Computed values

Al3Lu in amorphous form, melt-quenched; DFT-PBEsol (remark: a learned potential made the glass); typical distance from each Lu atom to its closest Lu neighbor 3.51 Å; representative nearest-Al distance for Lu atoms 2.90 Å; typical distance from each Al atom to its closest Al neighbor 2.64 Å
non-crystalline In–Ga–Zn oxide with [In]:[Ga]:[Zn] = 10:1:1, O atom (bonded to 3 In and 1 Zn; 3.47 Å from the defect) at an O vacancy (charge 0; the missing O was bonded to 3 In; nearest metals In at 1.8 Å, In at 1.8 Å, In at 3.0 Å, In at 3.2 Å and In at 3.5 Å); DFT-r2SCAN (remark: such values missed their lab check; a learned potential made the glass); C_Q(¹⁷O) 3.09 MHz; EFG asymmetry parameter η 0.12
rhombohedral perovskite LAO, Vac_O, charge 0, atom: Al with 5 O at 1.88 to 1.90 Å, 1.9 Å from the defect; HSE06 ΔSCF on r2SCAN geometries (remark: such values missed their lab check, which had only other elements); Al 2p binding energy shift with respect to the pristine bulk -0.44 eV
amorphous InGaO_x (In/Ga = 2/1), O atom (bonded to 3 In and 1 Ga; 2.44 Å from the defect) at interstitial H (charge +1; as a hydroxyl; nearest metals In at 2.5 Å, In at 2.6 Å, Ga at 2.6 Å, In at 2.6 Å and In at 2.7 Å); DFT-r2SCAN (remark: not checked against measurements; a learned potential made the glass; without the cell's charged background, about 0.2 eV higher per unit of positive charge; with the core hole its sign may differ); initial-state oxygen 1s core-electron binding energy minus its mean value in the film without defects 0.14 eV; O 1s binding energy shift without final-state effects, relative to the same atom in the absence of the defect 0.08 eV
Y adatom on a free-standing 1H-MoSe2 monolayer containing a single top-layer Se vacancy; r2SCAN+rVV10 (remark: this method missed its lab check); adsorption energy at the most stable site, relative to the isolated atom (positive = bound) 5.86 eV; energy of the transition state for crossing the sheet, with the free atom as zero -0.88 eV; formation energy at the most stable site, referenced to bulk Y -1.52 eV; energy of the penetration transition state referenced to bulk Y 3.45 eV; energy of the lowest-energy site referenced to the adatom on the pristine sheet -3.70 eV; relative energy of the pass-through transition state (zero: adatom on pristine sheet) 1.28 eV
amorphous InGaO_x (In/Ga = 1/2), In atom (bonded to 5 O and 1 H; to 6 O without the defect; 2.08 Å from the defect) at an O vacancy holding two H (charge +2; as one H on metal and a hydroxyl; the missing O was bonded to 1 In and 2 Ga; nearest metals Ga at 1.8 Å, In at 2.1 Å, Ga at 2.2 Å, In at 3.3 Å and Ga at 3.6 Å); LAK on r2SCAN geometries (remark: such values missed their lab check, which had only other elements; a learned potential made the glass; the structure isn't a minimum in HSE06); ¹¹⁵In quadrupole coupling C_Q (eQV_zz/h) 374 MHz
ring-opening step cyclo[CCH(O)CCHCHCH]* -> CCHCHCHCCHO* on the Mo(111) surface; rev-vdW-DF2 (remark: not checked against measurements); reaction energy with each species adsorbed separately -0.42 eV
reaction intermediate for Si–O bond cleavage by H2F3⁻ in the SiO2 cluster model Si(OH)3-OSi(OH)3 in aqueous solution, 3 further explicit waters, etchant at 1 mol/L, associative path; at this point: adduct; B3LYP-D4/C-PCM; r(Si–O_leaving) 1.745 Å; interatomic distance between Si and F in the new bond 1.751 Å; entering group–reaction centre–leaving group bond angle 179 degrees
a-SiO2, surface OH number density = 4.1 per nm², etch step (*O)3Si(OH) + COF2(g) → (*O)3SiF + COF(OH)(g) (COF2 replacing OH), at a site where one Si atom starts bonded to O at 1.59, O at 1.61, O at 1.64, O at 1.65 Å, 1.45 nm² cell; rev-vdW-DF2//r2SCAN+rVV10 (remark: not checked against measurements; one patch of a glass that a learned potential made; one site of one small amorphous model; the surface is metastable, as it has a lower form); initial-state adsorption energy E_ads (negative values indicate binding) -0.41 eV; ΔE (separated reactants → separated products) -0.68 eV; energy of the adsorbed products relative to the separated reactants, before desorption -1.04 eV; energy change on desorption of the gaseous product 0.36 eV
cadmium sulphide (P63mc), I1 stacking fault on (0001), under 3% compressive strain along the plane's normal, counting the work against that constant stress, repeated every 49 Å; TASK on r2SCAN geometries (remark: not checked against measurements); computed reference band gap, defect-free bulk 2.850 eV
Si(100)-(2×1), with one Cl on each dimer atom, surface Cl atom (bonded to C of the adsorbate; 0.7 Å below the adsorbate-free surface's top heavy atom) beside reacted 3-hexyne (turned into C6H10Cl (with Cl from the slab, on Si)), coverage 0.85 per nm²; HSE06 ΔSCF on r2SCAN+rVV10 geometries (remark: other products may be lower); EB(Cl 2p3/2) (adsorbate-free surface E_vac = 0, calibrated to one experimental line) 205.10 eV
non-crystalline In–Ga–Zn oxide with [In]:[Ga]:[Zn] = 5:1:6, Zn atom (bonded to 4 O; 3.43 Å from the defect) at an O vacancy holding two H (charge +2; as one H on metal and a hydroxyl; the missing O was bonded to 2 In and 1 Ga; nearest metals Ga at 1.7 Å, In at 2.1 Å, Zn at 3.2 Å, In at 3.3 Å and Zn at 3.4 Å); DFT-r2SCAN (remark: not checked against measurements; a learned potential made the glass; without the cell's charged background, about 0.2 eV higher per unit of positive charge; with the core hole its sign may differ); initial-state zinc 1s core-electron binding energy minus its mean value in the film without defects -0.28 eV; Zn 1s binding energy shift without final-state effects, relative to the same atom in the absence of the defect -0.07 eV
aluminum phosphide (F-43m), Tl_Al at the ISF on the (111) plane, charge 0, relative to its site in the bulk; HSE06 on r2SCAN geometries (VASP) (remark: not checked against measurements); site energy at 0.4 Å from the fault center toward the cation face (hexagonal stacking) -0.006 eV; site energy at 2.8 Å from the fault center toward the anion face (hexagonal stacking) -0.020 eV
aqueous-phase scission of the boron–nitrogen bond in B(OH)2-NHSiH3 (a molecular model for SiBN) by HF, 3 further explicit waters, etchant at 1 mol/L, associative path; r2SCAN-D4/SMD//B3LYP-D4 (remark: this method missed its lab check; the change with temperature is unreliable); log10(k_Eyring/s⁻¹) per bond at 80 °C with 1 mol/L etchant 1.7
AlN(0001), with OH on three in four of the top Al atoms and H2O on the rest, Hf atom (in Cl3Hf; bonded to 3 Cl, and to 3 O of the surface) of reacted HfCl4 (split into Cl3Hf (on O) and Cl (with no bond to the surface)), coverage 1.00 per nm²; HSE06 ΔSCF on r2SCAN+rVV10 geometries (remark: not checked against measurements; the slab has an unscreened polarization field; the surface is metastable, as it has a lower form; other products may be lower; less sure for a transition metal in a compound); Hf 4f7/2 core-level shift with respect to Hf bound to 4 Cl atoms in gaseous HfCl4 -2.30 eV
NH2/NH-terminated amorphous Si3N4 (4.3 NH2/nm², 4.3 NH/nm²), tricarbonyl(trimethylenemethane)ruthenium adsorbed on a full inhibitor layer of butanal (bound by butanal → C4H8O*; 0.9 per nm²), 1.16 nm² cell; transition-state theory on ωB97M-V//r2SCAN+rVV10 (remark: not checked against measurements; one patch of a glass that a learned potential made; the slab has a lower form; with estimated vibrations); Arrhenius parameter Ea of molecular desorption at 250 °C 0.72 eV; lg(k_des/s⁻¹), molecular desorption, T = 150 °C 8.9; lg(k_des/s⁻¹), molecular desorption, T = 250 °C 10.6; lg(k_des/s⁻¹), molecular desorption, T = 350 °C 11.7